Computed values

Q: What does r²SCAN+rVV10 with HSE06 band edges give for interstitial H in Au2O(SeO3)2 (Pba2) (in equilibrium with the phases into which the crystal would decompose)?
A: The formation energy at the VBM for charge state +1 is -1.24 eV, the formation energy at the VBM for charge state 0 is 0.82 eV and the formation energy at the VBM for charge state -1 is 3.41 eV.

Q: What does r²SCAN with HSE06 band edges give for Vac_O in tetragonal rutile SnO₂ (in the growth regime where the defect forms most readily)?
A: The formation energy at the VBM for charge state +2 is -2.87 eV.

Task: estimate the r²SCAN with HSE06 band edges result for Cl_O in BaWTeO₅F₂ (P2₁/c) (at (0.27, 0.74, 0.77), Wyckoff 4e, for the growth condition that minimizes the defect's E_f).
Answer: defect formation energy with E_F halfway between the VBM and CBM 1.10 eV

Task: estimate the PBE0 result for Lu on Hf's site next to Y on Hf's site in monoclinic HfO2 (P21/c).
Answer: binding energy (positive means attraction) for Lu_Hf⁰ + Y_Hf⁰ -> (Lu_Hf-Y_Hf)⁰ 1.09 eV and binding energy (positive means attraction) for Lu_Hf⁻¹ + Y_Hf⁻¹ -> (Lu_Hf-Y_Hf)⁻² -0.19 eV

Task: estimate the r2SCAN result for the (100) face of LaCr₂Al₂₀ (Fd-3m) (outermost layer 4 Al, subsurface Al).
Answer: workfunction 4.34 eV

Q: What does r²SCAN with HSE06 band edges give for Ge vacancy in LiCa7Ge3H3 (Pnma) (site 4c at 0.39 0.25 0.42, in the growth that favours it most) (remark: further charges may be stable)?
A: The formation energy at the VBM for charge state +4 is -0.29 eV, the formation energy at the VBM for charge state +3 is -0.91 eV, the formation energy at the VBM for charge state +2 is -0.83 eV, the formation energy at the VBM for charge state +1 is 0.36 eV and the formation energy at the VBM for charge state 0 is 1.59 eV.

Q: What does r²SCAN with HSE06 band edges give for Cl_O in NaNO (P2₁/c) (reduced coordinates (0.03, 0.15, 0.86), position 4e)?
A: The unpaired electron count at charge +1 is 0.00, the unpaired electron count at charge 0 is 1 and the unpaired electron count at charge -1 is 0.00.

Task: estimate the HSE06 result for the Hᵢ-Hᵢ complex in 3C-SiC (F-43m).
Answer: binding energy (positive means attraction) for p-type limit, E_F = E_v -0.33 eV, binding energy (positive means attraction) for E_F = E_v + E_g/2 0.18 eV, binding energy (positive means attraction) for n-type limit, E_F = E_c 0.46 eV and binding energy (positive means attraction) for neutral pair from neutral constituents 2.40 eV

Task: estimate the r2SCAN result for the (0001) surface of Ti3Rh2In3 (P-62m) (ending in half a plane of Ti over Rh2In3).
Answer: surface energy σ 1.71 J m-2

Task: estimate the r²SCAN+rVV10 result for a small hole polaron in PtO₂ (P6₃mc) (remark: no self-trapped carrier was found).
Answer: E_ST 0.00 eV

Q: What does r2SCAN give for the (10-11) surface of Y4Rh9Ge5 (R-3m) (ending in half a plane of Y over Rh, Y and Rh)?
A: The workfunction is 3.43 eV.

Task: estimate the r²SCAN with HSE06 band edges result for Eu_Zn in Zn₂GeSiN₄ (P2₁) (Wyckoff 2a, (x, y, z) = (0.08, 0, 0.37), μ_i fixed by the compound's decomposition products).
Answer: defect formation energy with E_F halfway between the VBM and CBM 2.73 eV

Task: estimate the r²SCAN with HSE06 band edges result for Cu_Sr in Sr₄Cu₂O₇ (P2₁/c) (reduced coordinates (0.29, 0.22, 0.21), position 4e) (remark: further charges may be stable).
Answer: unpaired electron count at charge +1 0.00 and unpaired electron count at charge 0 1

Task: estimate the r²SCAN with HSE06 band edges result for Al on Ti's site in Ga4TiO8 (C2/m) (remark: further charges may be stable).
Answer: unpaired electron count at charge 0 1 and unpaired electron count at charge -1 0.00

Q: What does r²SCAN with HSE06 band edges give for Va_N in Ba₂VN₃ (Cmce) (on the 8f position with (x, y, z) = (0, 0.1, 0.37)) (remark: further charges may be stable)?
A: The PL FWHM (300 K, electron capture, initial charge +2) is 0.38 eV.

Q: What does r²SCAN+rVV10 with HSE06 band edges give for Hᵢ in BaB₂Se₄ (Cc) (in the growth regime where the defect forms most readily) (remark: further charges may be stable)?
A: The formation energy at the VBM for charge state +1 is 0.44 eV and the formation energy at the VBM for charge state -1 is 2.47 eV.